We ran RPBE on Sc solute at the Σ5(210)[001] STGB in bcc Mo (one solute atom per 0.89 nm²) (remark: the same calculation in r2SCAN missed its lab check) and found that its minimum segregation energy over all sites, relative to a substitutional site in bulk Mo (negative if bound) is -0.55 eV.